Simulation summary

Within LDA, a (111)-oriented surface of cubic Sr2CoH6 (strontium cobalt hydride) in Fm-3m, #225 (slab thickness = 8.6 Å) is found to have a computed energy gap of 0.0 eV.

A 2D sheet of monoclinic zirconium triselenide (ZrSe3) in P2_1/m, #11 (2 layers thick) was studied in PBE, where its computed energy gap equals 0.0 eV. Experiment gives bulk ZrSe3 (ZrSe3 type, P21/m) an optical gap of 1.2 eV (optical absorption).